Calculated properties

According to LDA, a (100)-oriented surface of barium thioaluminate (I422) (film 11.5 angstroms in thickness) (remark: doubtful: it includes the strain energy of another functional's geometry) has a specific surface energy of 0.34 J m-2.

At the r2SCAN+rVV10 level, the (10-10) surface of Sc3AgIn2 (P-3m1) (12.8 Å film) shows a specific surface energy of 1.39 J m-2.

At the rigid-ion Morse (force field) level, a (001)-oriented surface of clinopyroxene CaZnGe₂O₆ (C2/c) (film 5.2 angstroms in thickness) shows a specific surface energy of 1.19 J m-2.

According to SevenNet-l3i5 (machine-learned potential), the (100) surface of Cs2RhF4Cl2 (I4/mmm) (13.8 Å film) has a specific surface energy of 0.13 J m-2.

According to PBEsol, the (010) surface of HfZrGe2 (Pmc21) (10.7 Å film) has a specific surface energy of 2.31 J m-2.

At the SevenNet-l3i5 (machine-learned potential) level, the (001) surface of PdNi4 (C2/m) (10.6 Å film) shows a specific surface energy of 2.41 J m-2.

At the SevenNet-l3i5 (machine-learned potential) level, a (112̄0)-oriented surface of LaPbSbO₆ (P312) (film 8.2 angstroms in thickness) shows a specific surface energy of 0.95 J m-2.

At the HISS level, a (112̄0)-oriented surface of YScCSe (R3m) (film 7.1 angstroms in thickness) (remark: doubtful: it includes the strain energy of another functional's geometry) shows a specific surface energy of 1.33 J m-2.

At the MACE-MPA-0 (machine-learned potential) level, a (100)-oriented surface of Sc₅SnTe₅ (C2/m) (film 6.1 angstroms in thickness) shows a specific surface energy of 0.94 J m-2.

According to HSE06, the (10-10) surface of ZrPo (P63/mmc) (6.5 Å film) (remark: doubtful: it includes the strain energy of another functional's geometry) has a specific surface energy of 0.20 J m-2.

At the CHGNet 0.3.0 (machine-learned potential) level, a (112̄0)-oriented surface of BeZn₂Se₂Te (P3m1) (film 8.0 angstroms in thickness) shows a specific surface energy of 0.25 J m-2.

At the MACE-MPA-0 (machine-learned potential) level, a (100)-oriented surface of Ba₄As₂O (I4mm) (film 12.6 angstroms in thickness) shows a specific surface energy of 0.41 J m-2.

According to mBEEF, a (100)-oriented surface of NaBaAgSnSe₄ (I4̄) (film 3.7 angstroms in thickness) (remark: doubtful: it includes the strain energy of another functional's geometry) has a specific surface energy of 0.22 J m-2.

At the MS0 level, a (010)-oriented surface of barium metavanadate (C2/m) (film 3.7 angstroms in thickness) (remark: doubtful: it includes the strain energy of another functional's geometry) shows a specific surface energy of 0.30 J m-2.

At the r²SCAN level, the (010) surface of HfMoSb4 (Cm) (9.0 Å film) shows a specific surface energy of 1.23 J m-2.

According to HSE06, a (0001)-oriented surface of yttrium trifluoride (P3̄c1) (film 3.5 angstroms in thickness) has a specific surface energy of 0.45 J m-2.

According to r²SCAN, a (010)-oriented surface of NiPS (P2₁/c) (film 8.2 angstroms in thickness) has a specific surface energy of 0.53 J m-2.

At the PET-OMat-S (machine-learned potential) level, the (110) surface of Rh4CoGa5 (P4/mmm) (6.3 Å film) shows a specific surface energy of 1.19 J m-2.

At the LDA level, the (010) surface of Pb6Se5Te (C2/m) (19.6 Å film) (remark: doubtful: it includes the strain energy of another functional's geometry) shows a specific surface energy of 0.56 J m-2.

According to vdW-DF-cx, the (100) surface of Ba5Sr4 (I4/mmm) (21.5 Å film) (remark: doubtful: it includes the strain energy of another functional's geometry) has a specific surface energy of 0.69 J m-2.

At the r²SCAN level, the (101) surface of Ru2Co2CuAl5 (P4/mmm) (11.6 Å film) shows a specific surface energy of 2.52 J m-2.

According to r²SCAN, a (100)-oriented surface of perovskite calcium metaplumbate (film 8.9 angstroms in thickness) has a specific surface energy of 1.13 J m-2.

At the SevenNet-0 (machine-learned potential) level, a (001)-oriented surface of ZrCrB (P4/nmm) (film 13.4 angstroms in thickness) shows a specific surface energy of 1.22 J m-2.

At the PET-MAD-S 1.6 (machine-learned potential) level, the (11-20) surface of CsIF6 (R-3) (16.2 Å film) shows a specific surface energy of 0.01 J m-2.